Crystal	Space group	Method	Remark	Heat of formation [eV/atom]
CaCuGeSi2	I4mm, No. 107	DFT-PBEsol	-	-0.31
BaSnSeTe	Pmm2	SevenNet-0 (machine-learned potential)	-	-1.14
FePd2Cu	P4/mmm, No. 123	MACE-MPA-0 (machine-learned potential)	-	-0.10
YHBrI	P63mc, No. 186	DFT (LDA)	-	-1.73
Zr3S2SeTe3	R3, No. 146	r2SCAN+rVV10	-	-1.41
Zr2Pt2PbSi	R3m, No. 160	PET-OMat-S (machine-learned potential)	-	-0.86
La3AlO	Pm-3m, No. 221	DFT-PBEsol	-	-1.38
Cs2NaNbSe4	I-42m, No. 121	vdW-DF3-opt1	-	-1.11
LiLaS2	I41/amd, No. 141	hybrid DFT (HSE06)	-	-2.00
La2YCu3O6	C2/m	hybrid DFT (HSE06)	-	-2.51
Cd2SnGeN4	I-4	DFT (r2SCAN)	-	0.02
Cs2TaOCl5	I4mm, No. 107	DFT (r2SCAN)	-	-2.19
MgAl2Se3S	Cm, No. 8	DFT (r2SCAN)	-	-1.21
In4Ga3Sb3As4	R3m, No. 160	hybrid DFT (HSE06)	-	-0.27
Nb4Ir4Ga2BiSb	I-4, No. 82	DFT (r2SCAN)	-	-0.58
LiCuGa2Se2S2	C2, No. 5	SevenNet-0 (machine-learned potential)	-	-0.75
ZnTiF6	P-1, No. 2	hybrid DFT (HSE06)	doubtful: it includes the strain energy of another functional's geometry	-3.20
Li2LuBiTe4	P2/m, No. 10	DFT-PBEsol	-	-0.87
Pt3Pd3Ag3In2Ga	Cmm2, No. 35	MS-B86bl	-	-0.31
Ba2CaMgZn2Se6	C2/m, No. 12	SOGGA	-	-1.42
TiSn2C3	P63mc, No. 186	DFT (r2SCAN)	-	0.38
BaCaHf2O6	Imm2	MACE-MPA-0 (machine-learned potential)	-	-3.50
Ba2SrIn2AsP3	Cm, No. 8	DFT-PBEsol	-	-0.83
TaPt2Ni	I4/mmm, No. 139	DFT (r2SCAN)	-	-0.69
Ti3GaB	Pm-3m, No. 221	optB88-vdW	-	-0.42
TaCu3	Pm-3m, No. 221	DFT-PBEsol	-	0.35
CaInAlF6	P312, No. 149	r2SCAN+rVV10	-	-3.49
In6AsSb5	P3m1	DFT (r2SCAN)	-	-0.25
AuAlS2	P2/c	hybrid DFT (HSE06)	-	-0.79
ZnIn2SiO6	R-3, No. 148	DFT-PBEsol	-	-1.85
GaAl3N2P2	P3m1, No. 156	MACE-MPA-0 (machine-learned potential)	-	-0.57
Ti3RuCN3	R3m, No. 160	PET-MAD-S 1.6 (machine-learned potential)	-	-1.29